## Co4(HPO2Cl)(H2PO2)3Cl4·4H2O (P1)
r2SCAN+U+rVV10 results
theoretical Eg (direct): 3.67 eV

## La4Ti3O12 (P21/c)
r2SCAN results
magnetization M: 0.00 μ_B/atom

## CaAl3SiN5 (P21)
r2SCAN results
formation energy: -1.49 eV atom⁻¹

## ScCuSb (P63mc), elements: metals
PBEsol results
remark: another defect is cheaper
minimum swap energy ΔE_swap over pairs of unlike atoms: 2.77 eV

## Na2PtSe2 (Cmc21)
r2SCAN+rVV10 results
ρ_calc: 6.04 g cm⁻³
E_hull (compound itself excluded from the hull): -30 meV per atom
cohesive energy: 3.69 eV atom⁻¹

## Hf4Sn2N3 (P-3m1)
r2SCAN results
average volume per atom: 15.3 Å^3/atom

## V3Ag (P4/nmm)
r2SCAN results
magnetization M: 0.00 μ_B/atom

## Li3AsO4 (Pmn21), N_O defect
r2SCAN+rVV10, against HSE06's band edges results
donor ionization energy ΔED from the conduction band edge: 5.01 eV
acceptor ionisation energy (EA − EV): 3.53 eV
deepest defect energy level (above the VBM or below the CBM, whichever is closer): 3.02 eV
photon energy at the acceptor emission maximum: 2.36 eV
classical capture barrier height in the configuration coordinate diagram: 1.19 eV

## Hf3Cu2Ag (Fd-3m)
r2SCAN results
formation energy: -0.01 eV atom⁻¹

## CaHgO2 (R-3m)
r2SCAN results
formation energy: -1.93 eV atom⁻¹

## ordered Ge0.5Si0.5 (P3112)
evGW0 from r2SCAN results
lowest direct quasiparticle bandgap at the evGW₀ level: 2.44 eV

## Ti8CdB14Sb (P-3m1)
r2SCAN results
crystal elongation from the Wulff construction: 1
dominant facet family's share of the equilibrium crystal shape (ECS) area: 97 %
sphericity of the Wulff shape: 0.15

## Mo15As11 (Cm)
r2SCAN results
formation energy: -0.22 eV atom⁻¹

## TlGaTe2 (C2)
r2SCAN results
incompressibility: 22 GPa

## Na3Ba4AgTe4F4 (P-42m), (111) surface
r2SCAN+rVV10 results
γ_surf: 0.56 J m⁻²

## MgZn2In3Al4SnSbN12 (P1)
r2SCAN results
formation energy: -0.62 eV atom⁻¹